DFT results

Crystal & Symmetry & Functional & Result \\
\hline
Li$_6$OF$_4$ & Cmcm & r2SCAN & effective mass of electrons 1.10 m0 \\
YPd$_7$Sn$_2$ & I4/mmm & r2SCAN & minimum palladium–tin bond distance d$_{min}$ 2.66 angstrom; minimum yttrium–palladium bond distance d$_{min}$ 2.90 angstrom \\
CsPb$_3$Cl$_7$ & C2/m & r2SCAN+rVV10 & calculated minimum direct band gap with spin-orbit coupling 3.03 eV \\
Ba8AgBi5 & I-4 & r2SCAN+rVV10 & calculated minimum direct band gap with spin-orbit coupling 0.66 eV \\
TiPd$_{12}$Cu$_3$ & P4/mmm & r2SCAN & average volume per atom 14.3 Å^3/atom \\
LaPdSb3 & Pbcm & r2SCAN+rVV10 & average Bader charge of La 1.51 e; average Bader charge of Pd -0.55 e; average Bader charge of Sb -0.32 e \\
Ba$_3$Ca$_{13}$ & P$\bar{6}$m2 & r2SCAN & closest Ca–Ca contact distance 3.97 angstrom; minimum barium–calcium bond distance d$_{min}$ 4.06 angstrom \\
Rh$_3$AgIn$_4$ & R$\bar{3}$m & r2SCAN & In 5p electron count per atom (filled states) 2.1; occupied In 5p band center relative to the Fermi level -4.01 eV \\
C$_{14}$H$_8$CuN$_4$S$_2$ & C2/c & r2SCAN+rVV10 & H 1s electron count per atom (filled states) 0.7; DOS-weighted average of E − E$_{VBM}$ over occupied H 1s states -6.43 eV; S 3p electron count per atom (filled states) 4.3; DOS-weighted average of E − E$_{VBM}$ over occupied S 3p states -2.09 eV \\
NiP$_4$O$_{11}$ & P2$_1$/c & r2SCAN+U & magnetisation μ$_{0M}$ 0.11 T \\
Ti$_2$Pt$_9$Sb & P4/mmm & r2SCAN & average volume per atom 15.6 Å^3/atom \\
CeVOTe$_2$ & C2/m & r2SCAN & ΔE$_f$ -1.85 eV/atom \\
Rb2ThO3 & C2/m & r2SCAN & density-of-states mass of conduction electrons 0.49 m0; effective conduction band density of states (300 K) 8.6e+18 cm⁻³; splitting between the lowest and second-lowest conduction bands 1.33 eV; effective mass of a hole (m*$_h$) 3.9 m0; valence band DOS mass 8.3 m0; effective DOS N$_v$ (T = 300 K) 6e+20 cm⁻³ \\
CsTl$_2$YF$_6$ & R$\bar{3}$ & r2SCAN & ΔE(VB1–VB2) 0.24 eV \\
NaMg$_2$RuH$_7$ & P6$_3$/mmc & r2SCAN & m$_e$* in the ab plane 0.71 m0; m$_e$*[001] 1.2 m0 \\
Ge$_4$TeSe$_3$ & R3m & r2SCAN+rVV10 & ΔE(VB1–VB2) 0.21 eV \\